DFT results

Q: What does ωB97X-D3(BJ) give for the gas-phase oxidative-addition pathway from RhCl(CO)2 + HF to RhHClF(CO)2?
A: The Hirshfeld atomic charge q(Rh) in the product is 0.42 e.

Q: What does ωB97X-D3(BJ) give for the gas-phase oxidative-addition pathway from RhH(PF3)3 + Si2H6 to RhH(SiH3)2(PF3)3?
A: The Hirshfeld atomic charge q(Rh) in the product is 0.01 e.